Q: What does r2SCAN+U give for CsPbCrF6 (Imma)?
A: The site-averaged Cr spin moment (incl. induced contributions) is 3 Bohr magnetons.

Q: What does r2SCAN+U give for Ag5Cr2F12 (C2/m)?
A: The site-averaged Cr spin moment (incl. induced contributions) is 3 Bohr magnetons.

Q: What does r2SCAN+U give for Cd₂NiF₆ (P4₂/mnm, tetragonal)?
A: The site-averaged Ni spin moment (incl. induced contributions) is 2 Bohr magnetons.

Q: What does r²SCAN give for LiTlIrF₆ (C2/c, monoclinic) (remark: Some of its fitted couplings may be false, so none of these values can be relied on)?
A: The site-averaged Ir spin moment (incl. induced contributions) is 1 Bohr magnetons.

Q: What does r2SCAN+rVV10 give for GdSeCl (Pmmn, orthorhombic)?
A: The site-averaged Gd spin moment (incl. induced contributions) is 7 Bohr magnetons.

Task: estimate the r²SCAN result for Sr3RhO6 (C2/m).
Answer: site-averaged Rh spin moment (incl. induced contributions) 3 Bohr magnetons

Q: What does r2SCAN+U give for CrNbMoO6 (C2/c)?
A: The site-averaged Cr spin moment (incl. induced contributions) is 3 Bohr magnetons and the site-averaged Mo spin moment (incl. induced contributions) is 2 Bohr magnetons.

Q: What does r2SCAN+U give for EuIr₄In₂Ge₄ (I4̄2m, tetragonal)?
A: The site-averaged Eu spin moment (incl. induced contributions) is 6.99 Bohr magnetons.

Task: estimate the r2SCAN+U result for MgVSi2O6 (C2/c).
Answer: site-averaged V spin moment (incl. induced contributions) 3 Bohr magnetons

Q: What does r²SCAN give for Ba₂Fe₂As₂N (C2/m, monoclinic)?
A: The site-averaged Fe spin moment (incl. induced contributions) is 3.48 Bohr magnetons.

Q: What does r²SCAN give for BiPd₂F₈ (C2/m, monoclinic)?
A: The site-averaged Pd spin moment (incl. induced contributions) is 0.44 Bohr magnetons.

Task: estimate the r2SCAN+U result for La₂MnO₆ (C2/c, monoclinic).
Answer: site-averaged Mn spin moment (incl. induced contributions) 1 Bohr magnetons

Task: estimate the r²SCAN result for V₂MoRh (Cmcm, orthorhombic).
Answer: site-averaged V spin moment (incl. induced contributions) 0.48 Bohr magnetons

Q: What does r²SCAN give for BaGd₂O₄ (Fd3̄m, cubic)?
A: The site-averaged Gd spin moment (incl. induced contributions) is 7 Bohr magnetons.

Q: What does r2SCAN+U+rVV10 give for CeNiBr₆ (P3̄1m, trigonal)?
A: The site-averaged Ni spin moment (incl. induced contributions) is 2 Bohr magnetons.

Task: estimate the r2SCAN+U result for Na₂CoGeO₄ (Pc, monoclinic).
Answer: site-averaged Co spin moment (incl. induced contributions) 3 Bohr magnetons

Q: What does r2SCAN+U give for copper phosphate (R3, rhombohedral) (remark: Some of its fitted couplings may be false, so none of these values can be relied on)?
A: The site-averaged Cu spin moment (incl. induced contributions) is 1 Bohr magnetons.

Q: What does r²SCAN give for Zr₃Fe (C2/m, monoclinic)?
A: The site-averaged Fe spin moment (incl. induced contributions) is 1.09 Bohr magnetons.

Task: estimate the r2SCAN+U+rVV10 result for RbCuFe2Cl8 (C2/m).
Answer: site-averaged Fe spin moment (incl. induced contributions) 5 Bohr magnetons

Q: What does r2SCAN+U give for ZnNiScO₄ (C2/c, monoclinic)?
A: The site-averaged Ni spin moment (incl. induced contributions) is 1 Bohr magnetons.

Task: estimate the r²SCAN result for Cu3Mn4ThO12 (Im-3).
Answer: site-averaged Mn spin moment (incl. induced contributions) 2.74 Bohr magnetons

Task: estimate the r²SCAN result for Ti₂Fe₂Rh₂InGa (P4̄m2, tetragonal).
Answer: site-averaged Fe spin moment (incl. induced contributions) 2.12 Bohr magnetons

Task: estimate the r²SCAN result for dicobalt carbide (Pnnm, orthorhombic).
Answer: site-averaged Co spin moment (incl. induced contributions) 0.64 Bohr magnetons

Q: What does r2SCAN+rVV10 give for CsGdCl₄ (P1̄, triclinic)?
A: The site-averaged Gd spin moment (incl. induced contributions) is 7 Bohr magnetons.

Q: What does r2SCAN+U give for PbMgNiF₆ (P3̄1c, trigonal)?
A: The site-averaged Ni spin moment (incl. induced contributions) is 2 Bohr magnetons.

Task: estimate the r2SCAN+U result for La₂CoF₈ (C2/m, monoclinic).
Answer: site-averaged Co spin moment (incl. induced contributions) 3 Bohr magnetons

Task: estimate the r²SCAN result for W₂NI₈ (P1̄, triclinic).
Answer: site-averaged W spin moment (incl. induced contributions) 0.50 Bohr magnetons

Task: estimate the r²SCAN result for double perovskite Sr₂GdRuO₆.
Answer: site-averaged Gd spin moment (incl. induced contributions) 6.96 Bohr magnetons and site-averaged Ru spin moment (incl. induced contributions) 2.9 Bohr magnetons

Task: estimate the r2SCAN+rVV10 result for FrGdSe₂ (R3̄m, rhombohedral).
Answer: site-averaged Gd spin moment (incl. induced contributions) 7 Bohr magnetons

Task: estimate the r2SCAN+U result for Eu₂Mg(BO₃)₂ (C2/m, monoclinic).
Answer: site-averaged Eu spin moment (incl. induced contributions) 7 Bohr magnetons

Task: estimate the r2SCAN+U result for TaVO₄ (P2/c, monoclinic).
Answer: site-averaged V spin moment (incl. induced contributions) 2 Bohr magnetons

Q: What does r²SCAN give for Sr3Fe2TiO9 (P4/mmm)?
A: The site-averaged Fe spin moment (incl. induced contributions) is 3.97 Bohr magnetons.